Calculated properties

Formula & Space group & System & Functional & Remark & Result \\
\hline
YNbN2 & Pnma & - & DFT-r2SCAN & - & formation energy -1.62 eV/atom \\
Li2IrBr6 & P-31m, no. 162 & - & DFT-PBEsol & - & density of states within about 0.4 eV of the Fermi level 0.637 states/eV per atom; spin polarisation near the Fermi level -12.79 %; largest spin moment on one atom 0.331 μB \\
Mg2InBi & Pmmn, no. 59 & - & DFT-HSE06 & doubtful & density of states within about 0.4 eV of the Fermi level 0.401 states/eV per atom \\
FrKCl2 & R-3m, no. 166 & Na on the K site (NaK), 1 in 7 & DFT-HSE06 & - & computed widest gap near the Fermi level 5.683 eV; computed gap between filled and empty levels 5.683 eV \\